Calculated properties

CdZnS2 in P3m1 (+1.5% axial strain along [1-100] at fixed cross-section) was studied in HSE06@PBE, where its calculated band-gap energy equals 2.22 eV. Sc6YN7 in R-3m was studied in DFT (LDA), where its volume equals 11.3 Å³/atom. Within DFT (PBEsol), Cd3ZnS4 in Cm (+2.4% axial strain along [100] at fixed cross-section) is found to have a hole effective mass (harmonic mean over directions) of 0.337 mₑ, an E_strained − E_unstrained of 3.675 meV atom⁻¹ and a uniaxial stress σ (positive in tension) of 2.304 GPa. Within DFT (r2SCAN), HfSn2 in P6222 (-1.2% biaxial strain in the (0001) plane) is found to have an average DOS within approximately ±0.2 eV of the Fermi level of 0.376 states/eV per atom and a mean biaxial stress (tension positive) of -3.081 GPa.